Simulation summary

a Ge dangling bond (backed by three Ge) near the interface of Al2O3 on Ge(001), 0.6 Å into the Ge from interface 2, the lower (001) face of Ge against Al2O3, total charge 0, reaction: Ge• + H2O → Ge-OH + H | r²SCAN+rVV10 (remark: one path at one site in one model; the bonds that change differ from those named; the released atom ends up bonded, not free; not checked against measurements) | energy of the transition state relative to the neutral dangling bond alone and H2O in the gas: -0.71 eV
near-interface Si dangling-bond defect backed by one N and two C at nitrided SiO2 on 4H-SiC(11-20), 0.6 Å into the 4H-SiC from interface 2, total charge 0, reaction: Si• + H2O → Si-OH + H | HISS (remark: one path at one site in one model; the bonds that change differ from those named; an end point may not be fully relaxed; not checked against measurements) | energy of the transition state relative to the neutral dangling bond alone and H2O in the gas: 0.99 eV | energy of the final state relative to the neutral dangling bond alone and H2O in the gas: 0.02 eV
near-interface Si dangling bond backed by three Si, Al2O3 on Si(001), 0.5 Å into the Si from interface 2, the lower (001) face of Si against Al2O3, total charge 0, reaction: Si• + H2O → Si-OH + H | LC-ωPBE (remark: one path at one site in one model; the released atom ends up bonded, not free; an end point may not be fully relaxed; not checked against measurements) | energy of the transition state relative to the neutral dangling bond alone and H2O in the gas: 1.11 eV
dangling orbital on arsenic back-bonded to two Ga atoms close to where Al2O3 meets the As-terminated (001) face of GaAs, 0.7 Å into the GaAs from interface 1, the upper As-terminated (001) face of GaAs against Al2O3, total charge 0, reaction: among the atoms of As• + H2O, a step that breaks O-H and forms As-H and Al-O | HSE (remark: one path at one site in one model; a more direct path may be much lower; not checked against measurements) | energy of the transition state relative to the neutral dangling bond alone and H2O in the gas: -0.12 eV
As dangling bond with one As, one Ga and one In back-bond near the Al2O3/As-terminated In0.5Ga0.5As(001) interface, 1.4 Å into the In0.5Ga0.5As from interface 2, the lower As-terminated (001) face of In0.5Ga0.5As against Al2O3, total charge 0, reaction: among the atoms of As• + H2O, a step that breaks O-H and forms As-H | RPBE (remark: one path at one site in one model; a more direct path may be much lower; not checked against measurements) | energy of the transition state relative to the neutral dangling bond alone and H2O in the gas: 0.05 eV
a Si dangling bond (backed by two Si and one Ge) near the interface of HfO2/SiO2 on Si0.75Ge0.25(001) strained to Si, 0.4 Å into the Si0.75Ge0.25 from interface 1, the upper (001) face of Si0.75Ge0.25 against SiO2, total charge 0, reaction: Si• + H2O → Si-OH + H | HISS (remark: one path at one site in one model; the released atom ends up bonded, not free; not checked against measurements) | energy of the transition state relative to the neutral dangling bond alone and H2O in the gas: 1.04 eV
SiO2 on Si(110), Si dangling bond (backed by three Si, a centre of the Pb family) near the interface, 0.9 Å into the Si from interface 1, total charge 0, reaction: Si• + H2O → Si-OH + H | r²SCAN (remark: one path at one site in one model; the bonds that change differ from those named; the released atom ends up bonded, not free; not checked against measurements) | energy of the transition state relative to the neutral dangling bond alone and H2O in the gas: 0.68 eV | energy of the final state relative to the neutral dangling bond alone and H2O in the gas: -0.29 eV
C3≡Si• dangling bond near the Al2O3/4H-SiC(0001) interface, 0.8 Å into the 4H-SiC from interface 1, the Si face, (0001), of 4H-SiC against Al2O3, total charge 0, reaction: Si• + H2O → Si-OH + H | HISS (remark: one path at one site in one model; an end point may not be fully relaxed; more than one step, with one saddle converged; not checked against measurements) | energy of the transition state relative to the neutral dangling bond alone and H2O in the gas: 0.48 eV
Ga dangling bond back-bonded to three N atoms near the interface of Si3N4 on the polar faces of GaN, 0.6 Å into the GaN from interface 1, the Ga face, (0001), of GaN against Si3N4, total charge 0, reaction: Ga• + H2O → Ga-OH + H | HSE (remark: one path at one site in one model; the bonds that change differ from those named; the released atom ends up bonded, not free; not checked against measurements) | energy of the transition state relative to the neutral dangling bond alone and H2O in the gas: 0.92 eV